NbS₂Cl₂ in C2/m, No. 12, V_S⁰ (site 2 of 2), 30-atom supercell, elemental reference states | SevenNet-l3i5 (machine-learned potential) (remark: doubtful: it includes the strain energy of another functional's geometry) | defect formation energy: 0.3 eV